DFT results

* the reaction Al(C2H5)3* → Al(C2H5)2* + C2H5* on Al-terminated θ-CuAl2(001) precovered with 1.1 acac per nm², 1.83 nm² cell, acac: acetylacetonate: rev-vdW-DF2 Al-C distance in the transition state (breaking bond) 2.87 Å, magnitude of the transition state's imaginary frequency (rigid slab) 51 cm-1, net Bader charge on the adsorbate in the transition state -0.68 e, zero-point correction to the forward barrier -0.01 eV
* bare Cu(111), reaction Ru(EtCp)2 → Ru(EtCp)* + EtCp* (Ru(EtCp)2 = bis(ethylcyclopentadienyl)ruthenium) at a full inhibitor layer of 1,3-dimethylimidazol-2-ylidene (bound by IMe → C5H7N2* + ½ H2; 3.4 per nm²), 1.48 nm² cell, gas at 10 Pa: transition-state theory on optB88-vdW//r²SCAN+rVV10 (remark: not checked against measurements; a surface atom is drawn up, over an unknown barrier; from a constrained structure, not a true saddle; with estimated vibrations) log10 of the rate constant of the reaction from the adsorbed state in s⁻¹ (250 °C) -20.3
* amorphous ternary oxide containing gallium and zinc in a mole ratio of 5 to 1, O atom (bonded to 3 Ga; 3.23 Å from the defect) at interstitial H (charge +1; as a hydroxyl; nearest metals Ga at 2.5 Å, Ga at 2.5 Å, Zn at 2.6 Å, Zn at 2.9 Å and Ga at 3.1 Å): r2SCAN (remark: such values missed their lab check; a learned potential made the glass) quadrupole coupling C_Q of ¹⁷O 4.75 MHz, field-gradient asymmetry η 0.68
* bare amorphous InGaZnO4, surface Zn atom (bonded to 3 O, and to F of the adsorbate; 1.5 Å below the adsorbate-free surface's top heavy atom) beside reacted HF (split into F (on In and Zn) and H (on O)), coverage 0.86 per nm²: r²SCAN+rVV10 (remark: one small patch, and a learned potential made the glass; other products may be lower) shortest bond length Zn-O 1.87 Å, longest bond length Zn-O 2.09 Å, bond length Zn-F (to the adsorbate) 2.06 Å
* hydroxylated α-cristobalite SiO₂(101) (single silanols, 4.9 OH/nm²), C atom (in C10H25HfN2O; bonded to 3 H and N; C-N 1.44 Å) of the adsorbed product of the step O-Hf(NEtMe)3* + tBuOH → O-Hf(NEtMe)2(OtBu)* + HNEtMe (earlier: Hf(NEtMe)4 binds at O-H and loses NEtMe as HNEtMe), surface coverage 0.61 nm⁻²: HSE06 ΔSCF on r²SCAN+rVV10 geometries (remark: not checked against measurements; the product may have lower forms) core-level C 1s binding-energy shift (relative to C bonded to 3 H and N in gaseous Hf(NEtMe)4) -0.12 eV
* GaN(0001) with 1.0 × 10¹⁴ HF/cm² adsorbed on an initial termination of 75% Ga–OH and 25% Ga–H₂O, A = 1.05 nm² per surface cell: r²SCAN+rVV10 (remark: the polar slab has an unscreened field; the starting surface has a lower form) mean Bader charge (added H bonded to 1 O) 0.66 e, mean H-O bond length (added H bonded to 1 O) 1.045 Å
* amorphous oxide with a metal composition of In:Ga:Zn = 3:1:2, O atom (bonded to 3 In and 1 Ga at 1.84 to 2.53 Å), sample 3, generated by quenching, no defect introduced: LAK on r²SCAN geometries (remark: such values missed their lab check; a learned potential made the glass) quadrupole coupling C_Q of ¹⁷O -2.90 MHz
* the reaction BH2OH* → BHOH* + H* on Mo(111): optB88-vdW//rev-vdW-DF2 (remark: not checked against measurements) reaction energy (each species adsorbed separately) -0.19 eV
* second reaction intermediate of Si-O bond breaking in the wet etching of SiO₂ by aqueous HF₂⁻ (cluster model Si(OH)F₂-OSiH₃), 6 further explicit waters, etchant at 1 mol/L, associative path; at this point: adduct: B3LYP-D4/C-PCM Si-O distance (bond to the leaving group) 1.799 Å
* interstitial H at the asymmetric 70° grain boundary (10 -6 -4 1)/(8 -6 -2 -9) in hcp Ru, site ranked 58 of 112 from the most stable by a learned potential, 0.99 solute atoms per nm²: PBEsol (remark: not checked against measurements; it moved off that site as it relaxed) segregation energy from its most stable site in bulk Ru (negative if bound) -0.26 eV
* P21/c monoclinic phase of ZrO₂ with Ba dopants on 6.25% of cation sites and Mo co-dopants on 6.25%, fully relaxed, single Zr₂₈Ba₂Mo₂O₆₄ SQS: r²SCAN+rVV10 (remark: the monoclinic phase is strongly distorted) density 5.764 g/cm³, effective polar phonon frequency 301 cm-1
* amorphous Al₂O₃ with a surface OH density of 7.2 nm⁻², band of the umbrella of CH3 bonded to Si (3 modes per cell) at the reacting site after the step O-H* + SiMe3(NMe2) → O-SiMe3* + HNMe2, A_cell = 1.1 nm²: r²SCAN+rVV10 (remark: not checked against measurements; one small patch, and a learned potential made the glass; the product may have lower forms) infrared intensity (per cell, field normal to the surface) 36 km/mol
* clean TiN (100) facet, reaction [C6H13S]* + MoCl5 → Cl* + [C6H13S]MoCl4 at a full inhibitor layer of hexanethiol (bound by HexSH → C6H13S* + ½ H2; 5.6 per nm²), lateral cell area 1.78 nm², under 10 Pa of gas: transition-state theory on rev-vdW-DF2//r²SCAN+rVV10 (remark: not checked against measurements; a higher saddle may lie on the way; from a constrained structure, not a true saddle; the adsorbed precursor is ionized, so this holds only at about one per cell; with estimated vibrations) log10 of the net rate per site in s⁻¹, ignoring competing reactions (250 °C) -23.4, log10 of the net rate per site in s⁻¹, ignoring competing reactions (400 °C) -18.6, log10 of the net rate per site in s⁻¹, ignoring competing reactions (550 °C) -15.5
* Hf(OtBu)4 adsorbed on amorphous HfO2 with 6.7 OH per nm², coverage 0.42 per nm², intact: HSE06-D3//r²SCAN+rVV10 (remark: not checked against measurements; one small patch, and a learned potential made the glass) adsorption energy (negative if bound) -2.50 eV
* substitutional B at the Si site 0.4 Å below the Sc-terminated ScSi(010) surface, axes c < a < b: RPBE on rescaled rev-vdW-DF2 geometries (remark: the same calculation in rev-vdW-DF2 missed its lab check on pure metals; run without spin, though it may be magnetic; reference state: run without spin, though it may be magnetic) segregation energy (from the like site 5.4 Å deep, negative if this site is favored) -0.04 eV
* amorphous oxide with a metal composition of In:Ga:Zn = 4:2:3, O atom (of a hydroxyl; neighbours In at 2.20 Å (which has 5 O), In at 2.23 Å (6 O), Zn at 2.31 Å (3 O); H at 0.981 Å; 0.98 Å from the defect) at interstitial H (charge -1; as a hydroxyl; nearest metals Zn at 2.6 Å, In at 2.6 Å, In at 2.7 Å, Ga at 2.8 Å and Ga at 3.1 Å): LAK ΔSCF on r²SCAN geometries (remark: a learned potential made the glass; it may ionize in a larger cell; metals trap two of the electrons, and in HSE06 such forms are almost never as stable as charge +1; without the cell's charged background, about 0.2 eV higher per unit of positive charge) core-level O 1s binding-energy shift (relative to its element's mean in the defect-free film) 1.51 eV